DFT results

1. Ca2V3O8 [C2/m]: HSE06 optical permittivity ε$_{opt}$ 4.30, frequency of the lowest Γ-point optical mode 146 cm⁻¹, ω$_{max}$(Γ) with LO–TO splitting 849 cm⁻¹